{"formula": "CoSi2", "sg": "Fm-3m", "case": "H trapped at a vacancy of Co, H next to 2 Si", "xc": "r2SCAN meta-GGA", "shortest H-Si distance [Å]": 1.70, "distance of H from the nearest ideal Co site (a vacated one) [Å]": 0.91}
{"formula": "rhombohedral Bi2Se3", "sg": "R-3m", "case": "interstitial Ta", "xc": "G0W0 from r²SCAN + r²SCAN+rVV10 relaxation energies", "remark": "a lower state may be missing; spin-orbit coupling matters here, and is left out; less sure for a partly filled d or f shell; an unsure finite-size correction; a charge may not be stable; not converged with the cell's size; not checked against measurements", "transition level above valence band (+5/+4) [eV]": 0.45}
{"formula": "amorphous Al3O3N network", "case": "one Kr atom, at one cell's lowest site, centred 1.05 Å from the nearest atom of the undisturbed glass, closest contact Kr to Al 2.58 Å", "xc": "rev-vdW-DF2 on r²SCAN+rVV10 geometries", "remark": "not checked against measurements; a learned potential made the glass; bonds of the glass change", "solution energy (from the free gas, negative if bound) [eV]": 1.85}
{"formula": "Fe adatom on free-standing monolayer 2H-MoTe2", "xc": "rev-vdW-DF2", "most stable charge with Fermi level in mid gap [e]": 0.00}
{"formula": "m-O2Zr", "case": "substitutional technetium on the zirconium site (TcZr), net spin 1 μB at charge +2 and 2 μB at charge +1", "xc": "HISS", "remark": "the host also self-traps holes; such values missed their lab check", "vertical emission energy if radiative (hole capture at charge +1) [eV]": 0.28, "vertical photoionization energy (hole release from charge +2) [eV]": 2.46}
{"formula": "reaction Al(N(CH3)2)2I* → Al(N(CH3)2)I* + N(CH3)2* on Al/Cu-terminated θ-CuAl2(101)", "xc": "rev-vdW-DF2", "remark": "this method missed its lab check", "activation barrier from the adsorbed reactant [eV]": 0.64, "energy of the transition state relative to the gas-phase reactant [eV]": -1.88}
{"formula": "amorphous In-Ga oxide (In:Ga = 2:1)", "case": "Ga atom (bonded to 5 O at 1.89 to 2.07 Å), defect-free, quenched sample 8", "xc": "LAK on r²SCAN geometries", "remark": "such values missed their lab check; a learned potential made the glass", "quadrupole coupling C_Q of ⁷¹Ga [MHz]": -10.6}
{"formula": "C5H5N adsorbed on clean Ru(10-10)", "case": "coverage 1.09 per nm², intact", "xc": "r²SCAN+rVV10", "shortest bond from adsorbate C to surface Ru [Å]": 2.16, "shortest bond from adsorbate N to surface Ru [Å]": 2.09, "largest change in C-N bond length on adsorption [Å]": 0.117, "largest change in C-C bond length on adsorption [Å]": 0.109, "largest change in C-H bond length on adsorption [Å]": 0.021}
{"formula": "gaseous Hf(Si(OSiH3)3)Cl3", "xc": "ωB97X-D3(BJ)", "dipole moment [D]": 3.69}
{"formula": "slab model of the orthorhombic Pca21 HfO2 (100) surface (free-standing, 6 cation layers)", "case": "polar axis c, 1×2 cell, bare, doped with 1 Be for Hf and 1 O vacancy per 51 Å² cell, dopants in the outermost cation layer", "xc": "r²SCAN+rVV10", "remark": "not checked against measurements; the doped film is only metastable; the k-mesh can miss a band edge", "ionisation energy (face near the dopants) [eV]": 7.51, "ionisation energy (far face) [eV]": 7.46, "electron affinity (face near the dopants) [eV]": 3.42, "electron affinity (far face) [eV]": 3.37, "theoretical band gap (counting any surface states) [eV]": 4.1}
{"formula": "beryllium-doped GaAlAs2 (P-4m2) with [Be_Al] = 1.4×10²¹ cm⁻³ (12.5% of that sublattice)", "case": "ordered alloy, periodic array of neutral dopants, at the undoped r2SCAN lattice, no spin-orbit coupling", "xc": "HSE06 on r²SCAN geometries", "remark": "not checked against measurements", "energy of the conduction valley at Γ relative to the band edge (undoped host) [eV]": 0.049, "change on doping in the energy of the conduction valley at Γ relative to the band edge [eV]": 0.014, "energy of the conduction valley at 0.94 of the way from Γ to M relative to the band edge (undoped host) [eV]": 0.254, "change on doping in the energy of the conduction valley at 0.94 of the way from Γ to M relative to the band edge [eV]": 0.028}
{"formula": "α-quartz O2Si", "case": "substitutional gallium on the silicon site complexed with substitutional boron on the silicon site (GaSi–BSi), in its lowest form at each charge", "xc": "HSE06 hybrid DFT", "remark": "the pair may not be bound; not checked against measurements", "change in formation energy at a hydrostatic volume change of -1.5% (charge -2, Fermi level at the valence band top) [meV]": -18, "change in formation energy at a hydrostatic volume change of +1.5% (charge -2, Fermi level at the valence band top) [meV]": 12, "change in formation energy at -2% biaxial strain in the (001) plane (charge -2, Fermi level at the valence band top) [meV]": -9, "change in formation energy at +2% biaxial strain in the (001) plane (charge -2, Fermi level at the valence band top) [meV]": -23, "change in formation energy at -1% strain under uniaxial stress along [100] in the most favourable orientation (charge -2, Fermi level at the valence band top) [meV]": -24, "change in formation energy at +1% strain under uniaxial stress along [100] in the most favourable orientation (charge -2, Fermi level at the valence band top) [meV]": -47}
{"formula": "the gas-phase protolysis Cu(P(CH3)3)(acac) + HCl → Cu(P(CH3)3)Cl + Hacac", "case": "Hacac: acetylacetone (enol), acac: acetylacetonate", "xc": "transition-state theory with Eckart tunneling on PW6B95-D3(BJ)//ωB97X-D3(BJ)", "remark": "the same calculation in ωB97M-V missed its lab check on rates; overstated, as the saddle lies below the reactants", "log10 of the rate constant in cm³ molecule⁻¹ s⁻¹ (100 °C, high-pressure limit)": -10.1, "log10 of the rate constant in cm³ molecule⁻¹ s⁻¹ (200 °C, high-pressure limit)": -10.9, "log10 of the rate constant in cm³ molecule⁻¹ s⁻¹ (300 °C, high-pressure limit)": -11.5, "log10 of the rate constant in cm³ molecule⁻¹ s⁻¹ (400 °C, high-pressure limit)": -11.8}
{"formula": "amorphous In-Ga-Zn oxide (In:Ga:Zn = 5:1:3)", "case": "O atom (bonded to 4 In; 3.28 Å from the defect) at interstitial H (charge +1; as a hydroxyl; nearest metals Ga at 2.5 Å, In at 2.6 Å, In at 2.6 Å, In at 2.9 Å and In at 3.1 Å)", "xc": "LAK on r²SCAN geometries", "remark": "such values missed their lab check; a learned potential made the glass", "quadrupole coupling C_Q of ¹⁷O [MHz]": 2.08}
{"formula": "monoclinic Ga2O3", "case": "substitutional magnesium on the gallium site complexed with substitutional beryllium on the gallium site (MgGa–BeGa), charge -1, spin 1/2, on the Ga site with 4 O at a mean 1.84 Å and the Ga site with 6 O at a mean 2.00 Å, about C1 symmetry, nucleus: O with 3 Ga at 1.86 to 1.96 Å, 2.61 Å from the atom with the most spin", "xc": "HSE06 hybrid DFT", "isotropic ¹⁷O hyperfine coupling a [MHz]": -19.7, "axial ¹⁷O hyperfine coupling b (A∥ = a + 2b) [MHz]": -15.2, "quadrupole coupling eQVzz/h of ¹⁷O [MHz]": 4.36, "field-gradient asymmetry η": 0.05, "net spin on the atom (in its Voronoi cell) [electrons]": 0.085, "net s spin on the atom (in its PAW sphere) [electrons]": 0.003}
{"formula": "β-Si3N4(0001) with 6.0 NH2 and 6.0 NH per nm²", "case": "band of the N-H stretch of hydrogen-bonded NH2 bonded to Si (the lower in wavenumber of 2 such; one mode per cell) at the reacting site before the step N-H* + N-Hf(NH2)3* → (N)2Hf(NH2)2* + NH3 (earlier: HfCl4 binds at N-H and loses Cl as HCl, then NH3 replaces the grafted group's Cl with NH2, releasing HCl (three times)), 1.5 nm² cell", "xc": "r²SCAN+rVV10", "remark": "such values missed their lab check in r2SCAN+rVV10", "harmonic wavenumber [cm-1]": 3229, "harmonic wavenumber with D in place of H [cm-1]": 2354}
{"formula": "amorphous In-Ga-Zn-O (In:Ga:Zn = 1:1:4)", "case": "random atom, defect-free", "xc": "r²SCAN ΔSCF", "remark": "not checked against measurements; a learned potential made the glass", "core-level O 1s binding-energy shift (relative to its element's mean in the defect-free film, highest of 48 sites) [eV]": 0.82, "scatter (1σ) of the core-level O 1s binding-energy shift (over 48 sites) [eV]": 0.33, "core-level O 1s binding-energy shift (relative to its element's mean in the defect-free film, mean over the 3 sites where it's bonded to 2 Ga and 1 Zn) [eV]": 0.47, "core-level O 1s binding-energy shift (relative to its element's mean in the defect-free film, mean over the 11 sites where it's bonded to 1 Ga and 2 Zn) [eV]": -0.09, "core-level O 1s binding-energy shift (relative to its element's mean in the defect-free film, mean over the 3 sites where it's bonded to 2 In and 2 Zn) [eV]": -0.21}
{"formula": "amorphous In-Ga-Zn oxide (In:Ga:Zn = 2:3:1)", "case": "O atom (bonded to 2 In and 1 Ga; 3.94 Å from the defect) at an O vacancy (charge +2; the missing O was bonded to 1 In and 2 Ga; nearest metals In at 2.0 Å, Ga at 2.3 Å, Ga at 2.5 Å, Ga at 3.5 Å and Ga at 3.7 Å)", "xc": "HSE06 on r²SCAN geometries", "remark": "such values missed their lab check; a learned potential made the glass; includes a lasting rearrangement of the glass; the sign means little, as η is near 1", "quadrupole coupling C_Q of ¹⁷O [MHz]": 2.99}
{"formula": "clean NiSi(010) surface (indexed in Pnma with b as the shortest axis)", "case": "surface Ni atom (bonded to H and 4 Si, and to Si of the adsorbate; 0.2 Å above the adsorbate-free surface's top heavy atom) beside intact adsorbed SiH3(NMe2), coverage 0.89 per nm²", "xc": "RPBE ΔSCF on r²SCAN+rVV10 geometries", "remark": "its lab check passed, but had no case like this; the thin slab distorts; the surface is metastable, as it has a lower form", "core-level Ni 2p3/2 binding-energy shift (relative to the substrate's own line) [eV]": 0.01}
{"formula": "the reaction iPr-amd* → CH3CH(CH3)NCCH3* + CH3CH(CH3)N* on Al/Cu-terminated η2-CuAl(001) (axes b < c < a)", "case": "iPr-amd: N,N'-diisopropylacetamidinate", "xc": "RPBE//rev-vdW-DF2", "activation barrier from the adsorbed reactant [eV]": 1.43}
{"formula": "V_O + 2H defect close to the orthorhombic Hf0.5Zr0.5O2(100)/amorphous SiO2 interface", "case": "1.9 Å into the amorphous SiO2 from interface 1", "xc": "HSE06 hybrid DFT", "remark": "one site in one model; this method missed its lab check", "isotropic Zr-91 hyperfine coupling of the atom with the most spin (charge state +1) [MHz]": 76.1}
{"formula": "fluorinated monoclinic ZrO2(-111), with 18.0 F per nm²", "case": "reaction Zr* + 4 F* + 2 Hacac(g) → Zr vacancy + ZrF2(acac)2(g) + 2 HF(g) at a top Zr atom (originally bonded to 6 F; already out on the surface, 6.4 Å from its lattice site), in a rebuilt form of the surface, 1.33 nm² cell", "xc": "HSE06-D3(BJ)//r²SCAN+rVV10", "remark": "r2SCAN+rVV10 missed its lab check on which materials etch; the last uptake includes an O atom's return to its site; the surface has many rebuilt forms, and lower ones may exist; the surface is metastable, as it has a lower form", "overall reaction energy per atom removed [eV]": 2.03}
{"formula": "AsB", "sg": "F-43m", "case": "substitutional P on the B site at the B-core 30° Shockley partial, Burgers vector 1/6⟨112⟩, line along ⟨110⟩, glide plane (111), core structure: glide set, with its core atoms paired along the line, one defect per 13.5 Å of line", "xc": "HSE06 on r²SCAN geometries", "remark": "the same calculation in r2SCAN missed its lab check in Si; includes the potential of a charged line, which depends on the cell", "binding energy to the dislocation (positive if they attract, Fermi level at mid-gap, charge +1 at the core and +2 in the bulk) [eV]": 1.72, "binding energy to the dislocation (positive if they attract, charge +2) [eV]": 1.69, "binding energy to the dislocation (positive if they attract, charge +1) [eV]": 1.81}
{"formula": "TaN", "sg": "P-6m2", "case": "cleavage through a sheet of P on N sites in the (10-10) plane, WC-type structure, 2.95 P per nm² or 1 per 4 primitive cells of the plane, neutral cell, cut between atomic planes 1.70 Å apart, with N outermost on one side and Ta on the other", "xc": "RPBE on rescaled r²SCAN geometries", "remark": "not checked against measurements; may be of another magnetic state; the guest affects this cut only indirectly", "change in the rigid work of separation per P atom (from the pure crystal's) [eV]": -0.88, "peak traction (in rigid separation, estimated at r2SCAN's peak opening) [GPa]": 52.2, "relative change in the peak traction (from the pure crystal's, estimated at r2SCAN's peak opening) [%]": -5.6}